Calculated properties

With HSE06 hybrid DFT, we obtain for Ca2Y2MnFeZr2O12 [Cc] an average altermagnetic spin splitting (HSE06) of 0.066 eV. Calculations on Cu5V2O10 [P21/c] with a test of r²SCAN+U's magnetic order (no splitting calculated) (remark: not an altermagnet) yield an average altermagnetic spin splitting (HSE06) of 0.000 eV. With HSE06 hybrid DFT, we obtain for Fe3O4 [Cc] an average altermagnetic spin splitting (HSE06) of 0.026 eV. With a study of an altermagnet's splitting in HSE06 (with r²SCAN's k-mesh correction), we obtain for Cu2Mn3Se4 [Pna2_1] (remark: from a coarse k-mesh) an average altermagnetic spin splitting (HSE06) of 0.017 eV.